When Al4GaAs5 (P3m1) is calculated with r2SCAN+rVV10, the cell volume per atom is 23 Å³/atom.
When TeSe (P1) is calculated with HSE06, the calculated band gap is 1.0 eV. When Se0.5Te0.5 (alloy, P3121) is measured, the optical gap is 0.75 eV (approximate, nominal composition, optical absorption).
When SnPtO3 (R-3) (temperature: 300, mass of: Pt, mass: 72.6) is calculated with Boltzmann equation in r2SCAN+rVV10, with Pt's mass set to 72.6, the coherence fraction κC/(κP + κC) at 300 K from r2SCAN BTE calculations with one element's mass modified is 1.00 %, the relative weight of four-phonon processes in the scattering of heat-conducting phonons at 300 K after changing the mass of one atomic species (r2SCAN Boltzmann transport) is 3.0 %, the mean free path Λ50 at which the normalized cumulative κ_lat reaches 0.5 (r²SCAN BTE, one element's mass modified, T = 300 K) is 152.8 nm, the lattice thermal conductivity along the a axis at 300 K from the Boltzmann transport equation in r2SCAN with the atomic mass of one element changed is 30.17 W/mK, the b-direction κph at 300 K from the Peierls–Boltzmann equation at the r²SCAN level, with one element assigned a different atomic mass is 30.17 W/mK and the r²SCAN Boltzmann transport lattice thermal conductivity κ_lat along c at 300 K with an artificial mass for one element is 3.27 W/mK.
We ran PBEsol on YLiSi (P6_3/mmc) and found that its bulk elastic modulus is 68 GPa.
When Ti5CS4 (R-3m) is calculated with r2SCAN, the density ρ is 4.54 g/cm³, the decomposition energy (negative if stable) is 15 meV atom⁻¹, the cohesion energy is 5.82 eV/atom and the density of states at the Fermi energy is 0.34 per eV per atom.
We ran r2SCAN on TaZrPbTlO6 (Pmn2_1) and found that its total magnetic moment per atom is 0.0 μ_B/atom.
When C40 titanium disilicide is calculated with r2SCAN, the ratio of the two largest principal plasma energies (smaller/larger) is 1, the α_sol (flat surface) is 46 %, the visible light transmittance of a film 10 nm thick is 29 %, the localized surface plasmon resonance quality factor −ε1/ε2 at 300 nm is 0.00, the optical reflectance for 300 nm light is 49 % and the absolute reflectance anisotropy between polarizations at 300 nm is 9 points.
When SnZnCs2Te4(11-2) surface (C2/c) is calculated with r2SCAN+rVV10, the E_surf is 0.2 J m⁻².
We ran HSE06 on TlBr3 (thallium(III) bromide) (Cccm) and found that its calculated minimum direct energy gap is 2.49 eV.
We ran r2SCAN+U on SrMg30NiO32 (P4/mmm) (remark: the magnetic order is undecided) and found that its total magnetic moment per atom is 0.0 μ_B/atom.
We ran r2SCAN on CsPbH3 (R3m) and found that its modulus of rigidity (G) is 3 GPa and its tensile modulus is 9 GPa.
When PbSe3 (P-42_1m) is calculated with r2SCAN+rVV10, the total magnetic moment per atom is 0.0 μ_B/atom.